Computed values

Calculations on a (10$\bar{1}$0) surface slab of BaCa$_{3}$Pd (~14 Å thick, indexed on the ordered crystal's axes, outermost Ba replaced by Eu) with PBEsol yield a mean distance to the nearest neighbour of 3.034 Å, a height between the outermost atoms of 11.07 Å and a distance from a replaced site to the nearest atom of the rest of the film of 3.780 Å.

Calculations on a (10$\bar{1}$0)-oriented surface of trigonal Ti$_{3}$TaNb$_{2}$Ru$_{6}$ (P$\bar{3}$m1) (t$_{film}$ = 11.4 Å) with r2SCAN yield a mean distance to the nearest neighbour of 2.569 Å, a distance between the film's outermost nuclei of 10.05 Å and a shortest distance between two atoms of 2.390 Å.